DD-PBE0 on HSE06 geometries run on cubic diamond (C), substitutional palladium impurity (Pd_C), charge -2, spin 1, about C3v symmetry, nucleus: C with 4 C at 1.49 to 1.57 Å, 2.56 Å from the atom with the most spin, mean of 6 alike finished: isotropic HFCC for ¹³C = -5.53 MHz, axial component b of the carbon-13 hyperfine tensor (A∥ = a + 2b) = -0.45 MHz, spin density integrated over the atom's Voronoi cell = 0.011 electrons
DD-PBE0 on HSE06 geometries run on 4H-SiC, mercury incorporated on the silicon sublattice (Hg_Si), 4H polytype, charge +1, spin 3/2, on the hexagonal site of Si, about C3v symmetry, nucleus: C with 4 Si at 1.88 to 1.89 Å, 2.87 Å from the atom with the most spin, mean of 6 alike finished: isotropic HFCC for ¹³C = 3.49 MHz, axial component b of the carbon-13 hyperfine tensor (A∥ = a + 2b) = 2.16 MHz, spin density integrated over the atom's Voronoi cell = 0.058 electrons